DFT results

| Crystal | Space group | Case | Functional | Remark | Result | lab value |
|---|---|---|---|---|---|---|
| tetragonal CoSn2 | I4/mcm | [100] axis strained uniaxially by +2% | DFT (r2SCAN) | - | c 5.406 Å; volumetric mass density 8.983 g cm⁻³; ⟨dNN⟩ 2.710 Å; smallest first-neighbour distance of tin 2.713 Å; longest Sn–X distance (X = first-shell neighbor) 3.450 Å; mean transverse strain ε_trans -0.404 % | unstrained CoSn2 (C16, I4/mcm): a = 6.363, c = 5.456 Å |
| orthorhombic Ba4TeSI2 | Imma | - | DFT (PBEsol) | - | density of states within about 0.4 eV of the Fermi energy 0.440 states/eV per atom; energy per atom referenced to the P2/m atomic arrangement 4.566 meV per atom | - |
| MoRu4Ge3 | I4/mmm | - | DFT (r2SCAN) | - | volume per atom 14.0 Å³/atom | - |
| tetragonal NbZn2 | I4/mmm | - | DFT (LDA) | - | density of states within about 0.2 eV of the Fermi energy 0.274 states/eV per atom; Fermi-surface average of vF 7.216 10⁵ m/s | - |
| monoclinic BiSbSi2O7 | C2 | - | QSGW | - | optical absorption threshold at 10 per micron 5.987 eV; reflectance at 589 nm 9.410 %; n(589 nm) 1.885; Im(ñ) at 589 nm 0.000; n(193 nm) 2.460; Im(ñ) at 193 nm 0.253 | - |
| tetragonal Sc5GeS4 | I4/m | - | DFT (PBEsol) | - | density of states within about 0.2 eV of the Fermi energy 0.417 states/eV per atom | - |
| orthorhombic SbAl2NAs2 | Imm2 | - | GAM | - | density of states within about 0.2 eV of the Fermi energy 0.314 states/eV per atom | - |
| tetragonal Cd2LaInSi | I4mm | in the unit cell of Mg2LaInSi | DFT (PBEsol) | - | density of states within about 0.2 eV of the Fermi energy 0.530 states/eV per atom | - |
| trigonal CrTiSiC3 | P3m1 | in the unit cell of WTiSiC3 | DFT (PBEsol) | - | C13 66.14 GPa; C33 270.6 GPa; C44 9.92 GPa; maximum site-projected spin moment 1.522 μ_B; Poisson's ratio (Hill) 0.366 | - |
| tetragonal Rh4LiGaGe2 | P4/mmm | - | PBEsol+DMFT | - | highest long-lived on-site d-electron moment in the paramagnetic (PM) phase 0.054 μ_B; instantaneous d-shell moment (maximum over sites) 1.158 μ_B; ratio of the quasiparticle effective mass to the band mass 1.090 | - |
| Sc5PSe4 | I4/m | - | SCAN | doubtful: it includes the strain energy of another functional's geometry | enthalpy of formation -1.81 eV per atom | - |
| HfTi4W5 | P4/mmm | - | DFT (PBEsol) | - | C33 250.5 GPa; C44 46.88 GPa; Poisson's ratio (Hill) 0.400; longitudinal sound speed in the polycrystalline material 4.364 km/s; transverse wave speed cT in a polycrystalline solid 1.783 km/s; ΘD (elastic) 238.6 K | - |